DFT results

Compound	Symmetry	Case	Method	Remark	Number of singly occupied orbitals in the 0 charge state	Number of singly occupied orbitals in the -1 charge state
CsBiF6	R-3	Sn substituting for Bi (Sn_Bi)	r2SCAN with HSE06 band edges	further charges may be stable	1	0.00